DFT results

Q: What does DFT-HSE06 give for substitutional C on the N site in amorphous Si₂N₂O (avg. over sites) (remark: this method missed its lab check in oxides; a learned potential made the glass)?
A: The ε_vert(+2→+1) − E_VBM is 1.74 eV, the vertical charge transition level below the CBM, charge +2 to +1 is 2.98 eV, the ε_vert(0→-1) − E_VBM is 3.07 eV, the vertical charge transition level below the CBM, charge 0 to -1 is 1.61 eV, the ε_vert(-1→0) − E_VBM is 1.25 eV and the vertical charge transition level below the CBM, charge -1 to 0 is 3.43 eV.

Task: estimate the DFT-HSE06 result for Ni on Si's site in amorphous HfSiO4 (mean over sites) (remark: this method missed its lab check; a learned potential made the glass; only 2 of 6 sites gave a value).
Answer: ε_vert(0→+1) − E_VBM -0.26 eV and vertical charge transition level below the CBM, charge 0 to +1 6.22 eV